According to SCAN+rVV10, Ca3SeO6 (space group R-3) has a calculated bandgap of 3.53 eV. At the PET-OMat-S (machine-learned potential) level, NaCaTlSi (space group F-43m) shows a bulk modulus B of 33 GPa. According to HSE06, MnNi3Co3Pt (space group P4mm) (remark: doubtful: the cell isn't fully relaxed) has a density of electronic states g(E) within roughly 0.2 eV on either side of the Fermi level of 0.244 states/eV per atom, a spin polarisation near the Fermi level of -24.48 % and a largest single-site spin moment (m_max) of 4.175 Bohr magnetons. At the rev-vdW-DF2 level, POBr3 (space group #31) (on the lattice of POCl3) shows a calculated bandgap of 2.80 eV. According to r2SCAN, CoPd5 (space group Cmmm) (at 7.5 GPa) has a lattice parameter a of 3.804 Å, a lattice constant b of 11.49 Å, a lattice parameter c of 3.831 Å, a density of 11.72 g/cm3, an average nearest-neighbor distance ⟨dNN⟩ of 2.668 Å and a min. Co–1NN distance of 2.661 Å. At the PBEsol level, HfSiSe (space group #129) shows a single-crystal elastic constant C44 of 98.71 GPa, a Hill-averaged Poisson ratio of 0.222, a polycrystalline longitudinal elastic wave velocity vl of 5.203 km s⁻¹, a transverse elastic wave velocity in the polycrystal of 3.110 km s⁻¹ and a Debye characteristic temperature from elastic data of 393.6 K. According to r2SCAN, Ca2Ru2N3 (space group #12) has a density of electronic states g(E) within roughly 0.2 eV on either side of the Fermi level of 0.635 states/eV per atom. At the r2SCAN level, V4Ni (space group #69) shows a density of 6.891 g/cm3, an average nearest-neighbor distance ⟨dNN⟩ of 2.489 Å, a lattice parameter a of 3.113 Å, a lattice constant b of 3.957 Å, a lattice parameter c of 20.54 Å and a mean first-shell distance ⟨R⟩ for the V site of 2.685 Å.